Simulation summary

With RPBE//r2SCAN+rVV10, we obtain for the reaction H(surface) + HI(g) → I(surface) + H2(g) on (2×1)-reconstructed Si(100) with one H on every dimer atom after H→I exchange of 3.4 per nm² (1.18 nm² cell) (remark: r2SCAN+rVV10 missed its lab check on metals) a mean reaction energy (from zero up to this coverage) of -0.66 eV and a mean reaction energy (from 1.7 per nm² up to this coverage) of -0.64 eV.
Calculations on the gas-phase reaction FeF3 → FeF2 + F with PBE0-D3(BJ) yield a bond dissociation enthalpy at 298 K of 333.3 kJ/mol and a reaction entropy at 298 K and 1 bar of 115 J/(mol K).
With RPBE//rev-vdW-DF2, we obtain for cyclo[C(CH2CH3)(SiCl)CHCHCHCH] adsorbed on Ni/Si-terminated NiSi(111) (remark: the same calculation in rev-vdW-DF2 missed its lab check; the surface itself rearranges; some starts fell apart, so it may be short-lived) a formation energy (against CH4(g), SiH4(g), HCl(g) and H2(g)) of 6.80 eV.
With ωB97X-D3(BJ), we obtain for the gas-phase ligand exchange Pt(MeCp)(CH3)3 + SiH3N(CH3)2 → Pt(N(CH3)2)(MeCp)(CH3)2 + SiH3CH3 an activation entropy at 298 K and 1 bar (from separated reactants, singlet path) of -237.2 J/(mol K) and a zero-point contribution to the activation enthalpy (from separated reactants, singlet path) of 9.0 kJ/mol.
Calculations on interstitial C at the RuAl(110)/Ti-terminated TiN(111) interface (most stable site, one solute atom per 1.64 nm², matched at 13:21 surface cells, rotated by 11.3°, TiN strained by 1.7% and -1.2%) with r²SCAN (remark: an idealized interface, with no sites tried inside the TiN) yield a shortest C-Ru distance from the solute of 1.96 Å, a shortest C-Al distance from the solute of 1.98 Å, a shortest C-Ti distance from the solute of 2.05 Å, a Bader charge of the C solute of -1.80 e and a Voronoi volume of the C solute of 8.6 Å³.
With r2SCAN-D4/SMD//B3LYP-D4, we obtain for the aqueous cleavage of the Ga-Sb bond of GaCl2(H2O)-SbH2 (a cluster model of GaSb) by HCl (3 further explicit waters, etchant at 1 mol/L, its parts already together, an alternative to the lowest path found, direct path with no adduct) (remark: this method missed its lab check; the metal has fewer neighbors than in many solids, so may react far more easily than its film; the metal may hold too few waters; ωB97M-V's barriers on metals are below measured ones) a Gibbs energy barrier at 25 °C (largest rise from the reactants or any minimum reached first) of 71.0 kJ/mol.
With ωB97M-V//ωB97X-D3(BJ), we obtain for gaseous CoO2⁻ (quintet, anion of: cobalt dioxide) (remark: the triplet is spin-contaminated, so the true gap may differ much) an electronic energy of the triplet relative to the quintet of 0.31 eV.
Calculations on dissociative ionization of gaseous Ta(SH)4 by electron impact to give Ta(SH)3 + SH⁺ + 2 e⁻ with B2GP-PLYP-D3(BJ)//ωB97X-D3(BJ) (remark: not checked against measurements; a ground state's spin is unsure) yield a thermochemical threshold energy at 0 K of 14.05 eV.
With r2SCAN+rVV10, we obtain for tetragonal (P42/nmc) ZrO2 with Sr on 6.25% of the cation sites and Mo on 6.25% of the cation sites (stress-free, one quasi-random Zr28Sr2Mo2O64 cell) an effective coordination number of O of 3.0 and a mean bond length of O of 2.112 Å.
With r2SCAN-D4//ωB97X-D3(BJ), we obtain for the gas-phase dissociative ionization e⁻ + HfCl4(PMe3) → HfCl4 + PMe3⁺ + 2 e⁻ (remark: not checked against measurements) a thermochemical threshold energy at 0 K of 8.55 eV.
Calculations on the reaction N2H4* → 2 NH2* on Ru(0001) precovered with 1.3 PhEt per nm² (1.59 nm² cell, PhEt: ethylbenzene) with rev-vdW-DF2 (remark: this method missed its lab check on clean surfaces' barriers; any barrier to entering the layer is left out) yield an energy of the transition state relative to the gas-phase reactant of -1.04 eV.
Calculations on W(110) with adsorbed AlH3(N(CH3)3) with detailed balance with unit sticking on RPBE//rev-vdW-DF2 (remark: the same calculation in rev-vdW-DF2 missed its lab check on binding energies) yield a log10 of the desorption rate constant in s⁻¹ (200 °C) of -12.6, a log10 of the desorption rate constant in s⁻¹ (300 °C) of -7.3 and a log10 of the desorption rate constant in s⁻¹ (400 °C) of -3.7.